DFT results

When 2H-WSe2 (biaxial ε∥ = +1.5%, (0001) plane) is calculated with PET-OMAD-S+D3(BJ) (machine-learned potential), the E_strain is 6.691 meV atom⁻¹ and the average in-plane stress (tensile positive) is 3.696 GPa. When In4Se3S [P3m1] is calculated with PET-OMAD-S+D3(BJ) (machine-learned potential), the atomic volume is 26.6 Å³ per atom. When NbTaCSi [R3m] is calculated with r2SCAN, the atomic volume is 14.1 Å³ per atom. We ran PBEsol on La2MnTiO6 [P4/mmm] and found that its atomic volume is 11.6 Å³ per atom. When AlSn [P-6m2] (uniaxial [0001] strain of -4.5%, laterally clamped) is calculated with PET-OMAD-S (machine-learned potential), the frequency of the lowest Γ-point optical mode (negative values denote imaginary frequencies) is 119.2 1/cm. When GeTi2O6 [C2] is calculated with PBE, the computed energy gap is 3.70 eV. When Cd2Zn3S5 [R3m] is calculated with WC, the conduction-band effective mass is 0.15 m_0. When LiMnNbO4 [Imma] is calculated with LDA (remark: not the ground state), the magnetic moment is 0.52 μB/atom.